Computed values

HSE12s gives orthorhombic MgNb3Ir2NiIn2 in Amm2, #38 a mean density of states in a window of roughly ±0.2 eV centred on EF of 0.355 states/eV per atom. DFT (PBEsol) gives orthorhombic Sn4Co2PdNi in Amm2, #38 a mean density of states in a window of roughly ±0.2 eV centred on EF of 0.596 states/eV per atom. DFT (PBEsol) gives trigonal Mn3ZnSeTe3 in P3m1, #156 a mean density of states in a window of roughly ±0.2 eV centred on EF of 0.473 states/eV per atom, a spin polarization P close to the Fermi level of -74.24 % and a largest atomic spin magnetic moment of 4.313 Bohr magnetons. SCAN+rVV10 predicts that tetragonal La2Li3AlPb4 in P-4m2, #115 has a mean density of states in a window of roughly ±0.2 eV centred on EF of 0.117 states/eV per atom. DFT (PBEsol) predicts that rhombohedral BaCuGe2 in R-3m, #166 has a mean density of states in a window of roughly ±0.2 eV centred on EF of 0.343 states/eV per atom and an avg. Fermi velocity vF of 6.438 10⁵ m/s. r²SCAN+D3(BJ) predicts that trigonal W2TiS2Se2Te2 in P3m1, #156 has a mean density of states in a window of roughly ±0.2 eV centred on EF of 0.311 states/eV per atom, a spin polarization P close to the Fermi level of 42.33 % and a largest atomic spin magnetic moment of 0.844 Bohr magnetons. r2SCAN meta-GGA gives orthorhombic GeSi6C in Amm2, #38 (-1.5% [001] uniaxial strain) a mean density of states in a window of roughly ±0.2 eV centred on EF of 0.076 states/eV per atom, an energy relative to the unstrained structure of 1.860 meV atom⁻¹ and a uniaxial stress (tension positive) of -2.097 GPa. DFT (PBEsol) gives MgPd4Ag4 in I4/mmm (+3% biaxial strain in the (110) plane, other dimensions held) a mean density of states in a window of roughly ±0.2 eV centred on EF of 0.365 states/eV per atom, an energy relative to the unstrained structure of 23.38 meV atom⁻¹ and an average in-plane stress (σxx + σyy)/2 (tensile > 0) of 7.394 GPa. r2SCAN meta-GGA gives trigonal Ru2IrO6 in P-3m1, #164 a mean density of states in a window of roughly ±0.2 eV centred on EF of 0.345 states/eV per atom, a G_VRH of 81.18 GPa, an E_Hill of 224.3 GPa, a c11 of 428.4 GPa, a c12 of 277.1 GPa and a c13 of 239.3 GPa. r2SCAN meta-GGA predicts that tetragonal RuPt2Ni2Al5 in P4mm, #99 has a mean density of states in a window of roughly ±0.2 eV centred on EF of 0.357 states/eV per atom. DFT (PBEsol) predicts that rhombohedral La2MnAlO6 in R-3, #148 has a mean density of states in a window of roughly ±0.2 eV centred on EF of 0.305 states/eV per atom, a spin polarization P close to the Fermi level of 99.86 % and a largest atomic spin magnetic moment of 3.320 Bohr magnetons. WC predicts that ZnN in F-43m has a mean density of states in a window of roughly ±0.2 eV centred on EF of 0.765 states/eV per atom and an avg. Fermi velocity vF of 4.591 10⁵ m/s. Experimentally, unstrained FeGe (hexagonal, P6/mmm) has an ordered moment of 1.67 μB (for Fe, 4.2 K). DFT-LDA predicts that kagome FeGe (+3% [0001] uniaxial strain) has a mean density of states in a window of roughly ±0.2 eV centred on EF of 0.830 states/eV per atom, a spin polarization P close to the Fermi level of -51.38 % and a largest atomic spin magnetic moment of 1.433 Bohr magnetons. r2SCAN meta-GGA gives orthorhombic LaZn2GaAl in Imm2, #44 ((001) plane strained biaxially by +1%) a mean density of states in a window of roughly ±0.2 eV centred on EF of 0.281 states/eV per atom, an energy relative to the unstrained structure of 1.238 meV atom⁻¹ and an average in-plane stress (σxx + σyy)/2 (tensile > 0) of 1.109 GPa. r2SCAN meta-GGA gives In3PAs2 in P4/mmm a mean density of states in a window of roughly ±0.2 eV centred on EF of 0.406 states/eV per atom. AM05 gives trigonal Y3Zn2Ga in P-3m1, #164 a mean density of states in a window of roughly ±0.2 eV centred on EF of 0.896 states/eV per atom.